Compound & Method & Remark & Result \\
\hline
a-Ti0.67Bi0.33O1.83 & r²SCAN+rVV10 & a learned potential made the glass & mean Born charge (Bi) 4.54 e; mean Born charge (O) -2.72 e; mean Born charge (Ti) 5.16 e \\
a-Zn0.36Sn0.31In0.2W0.13O1.67 & r²SCAN+rVV10 & a learned potential made the glass & mean Born charge (In) 3.42 e; mean Born charge (O) -2.11 e; mean Born charge (Sn) 4.14 e; mean Born charge (W) 5.74 e; mean Born charge (Zn) 2.25 e \\
amorphous aluminum yttrium silicon hafnium oxynitride (Y/(Al+Y+Si+Hf) = 0.24, Si/(Al+Y+Si+Hf) = 0.19, Hf/(Al+Y+Si+Hf) = 0.12, N/(N+O) = 0.19) & r²SCAN+rVV10 & a learned potential made the glass & mean Born charge (Al) 2.76 e; mean Born charge (Hf) 4.38 e; mean Born charge (N) -2.41 e; mean Born charge (O) -2.09 e; mean Born charge (Si) 3.17 e; mean Born charge (Y) 3.73 e \\
a-Ga0.22Ge0.25Te0.53 & r²SCAN+rVV10 & a learned potential made the glass & mean Born charge (Ga) 2.36 e; mean Born charge (Ge) 1.71 e; mean Born charge (Te) -1.79 e \\
amorphous hafnium zirconium oxynitride (Zr/(Hf+Zr) = 0.35, N/(N+O) = 0.39) & r²SCAN+rVV10 & a learned potential made the glass & mean Born charge (Hf) 4.91 e; mean Born charge (N) -3.36 e; mean Born charge (O) -2.71 e; mean Born charge (Zr) 5.04 e \\
a-Ge0.38As0.07Se0.55 & r²SCAN+rVV10 & a learned potential made the glass & mean Born charge (As) 0.45 e; mean Born charge (Ge) 2.22 e; mean Born charge (Se) -1.56 e \\
a-Al0.62Y0.15Zr0.13La0.1O1.56 & r²SCAN+rVV10 & a learned potential made the glass & mean Born charge (Al) 2.74 e; mean Born charge (La) 4.02 e; mean Born charge (O) -2.07 e; mean Born charge (Y) 3.64 e; mean Born charge (Zr) 4.60 e \\
a-Sn0.71W0.16Zn0.13O2.03 & r²SCAN+rVV10 & a learned potential made the glass & mean Born charge (O) -2.06 e; mean Born charge (Sn) 4.21 e; mean Born charge (W) 5.61 e; mean Born charge (Zn) 2.31 e \\